Computed values

* tetragonal Mo1 Pt1 W2 in P4/mmm: LDA formation energy from the elements -0.07 eV atom⁻¹
* hexagonal aluminium diboride in P6/mmm: LDA V/N 8.3 Å³ per atom
* trigonal Al3 As3 In1 N1 in P3m1: GGA-PBEsol V/N 20.8 Å³ per atom
* orthorhombic Al2 Nb1 O8 Ta1 in Immm: AM05 conduction-band effective mass 0.87 mₑ